{"formula": "TiN(111), with a full layer of NH in the places of the next N", "case": "C atom (bonded to O and 2 C, and to Ti of the surface) of intact adsorbed hexafluoroacetylacetone (enol), coverage 1.08 per nm²", "xc": "RPBE ΔSCF on r²SCAN+rVV10 geometries", "remark": "its lab check passed, but had no case like this; an idealized termination; a bond of the surface opens", "core-level C 1s binding energy (from the Fermi level, calibrated to one measured line) [eV]": 285.54}